Computed values

[B2GP-PLYP-D3(BJ)//ωB97X-D3(BJ)] NH₂⁻ + ZrCl₂ fragmentation channel in DEA to gaseous ZrCl₂(NH₂) (remark: not checked against measurements): Eth (thermochemical, 0 K) = 3.91 eV
[CCSD(T)//ωB97X-D3(BJ)] gas-phase dissociative electron attachment e⁻ + SnMe(NH2)2 → SnMe(NH2) + NH2⁻ (remark: not checked against measurements): Eth (thermochemical, 0 K) = 0.86 eV
[PBE0-D3(BJ)//ωB97X-D3(BJ)] gas-phase dissociative ionization e⁻ + RuCpCl(CO)2 → RuCl(CO)2 + Cp⁺ + 2 e⁻ (remark: not checked against measurements): Eth (thermochemical, 0 K) = 11.57 eV
[r²SCAN-D4//ωB97X-D3(BJ)] EI fragmentation RhI(CO)₂ + e⁻ → [CO]⁺ + RhI(CO) + 2e⁻ (gas phase) (remark: not checked against measurements; a ground state's spin is unsure): Eth (thermochemical, 0 K) = 16.12 eV
[CCSD(T)//ωB97X-D3(BJ)] dissociative electron capture by gaseous AlClBr₂ to give AlClBr + Br⁻ (remark: not checked against measurements): Eth (thermochemical, 0 K) = 0.96 eV
[ωB97M-V//ωB97X-D3(BJ)] dissociative attachment of a free electron to C₅F₁₂ (gas phase, products CF₃CF₂CFCF₂CF₃⁻ and F), parent molecule: perfluoropentane (remark: not checked against measurements): Eth (thermochemical, 0 K) = 2.07 eV
[B2GP-PLYP-D3(BJ)//ωB97X-D3(BJ)] gas-phase dissociative electron attachment e⁻ + ZrEtCl2 → ZrCl2 + C2H5⁻ (remark: not checked against measurements): Eth (thermochemical, 0 K) = 3.32 eV
[ωB97M-V//ωB97X-D3(BJ)] electron-impact fragmentation of Ge(GeH₃)Cl₃ gas into the cation Ge(GeH₃)Cl₂⁺ and the atomic anion Cl⁻ (remark: not checked against measurements): Eth (thermochemical, 0 K) = 7.71 eV